First-principles data

With SevenNet-0 (machine-learned potential), we obtain for hexagonal Al$_{6}$NiCo$_{3}$W$_{6}$ (space group P-6) a B$_{0}$ of 184 GPa.